According to r2SCAN, In2SiO3 [Pmma] has a ΔHf of -1.9 eV atom⁻¹. According to r2SCAN, BiCuO2F [P4mm] has a density ρ of 7.78 g/cc, a formation energy ΔEcp relative to the most competing phases of 66 meV atom⁻¹ and a cohesive energy of 3.96 eV atom⁻¹. At the r2SCAN+U level, MgPdV2O6 (magnesium palladium vanadium oxide) [C2/c] shows a magnetic moment per atom of 0.0 μ_B/atom. According to r2SCAN+rVV10, KMn4As3 (potassium manganese arsenide) [P4/mmm] has a ΔHf of -0.3 eV atom⁻¹. At the r2SCAN+rVV10 level, K3BSe3 [P2_1/m] shows an incompressibility of 16 GPa. According to r2SCAN, Rb2AgO(NO3) [P2_1] has a ΔHf of -0.9 eV atom⁻¹. According to r2SCAN, KNa2MnGa2O6(OH)4 [P1] has a density ρ of 2.97 g/cc, a formation energy ΔEcp relative to the most competing phases of 43 meV atom⁻¹ and a cohesive energy of 4.06 eV atom⁻¹. At the r2SCAN level, the cobalt(II) telluride(20-21) surface [P6_3/mmc] shows a surface formation energy of 0.6 J/m2.